Simulation summary

crystal  space group  functional  heat of formation [eV/atom]
H₁₂RhY₄  Im-3m, No. 229  r2SCAN  -0.47